First-principles data

Crystal	Theory	Conduction band step from PtS2 to PtSe2 [eV]
vertical PtSe2/PtS2 heterostructure of monolayers	r2SCAN+rVV10 with HSE06 band edges	0.110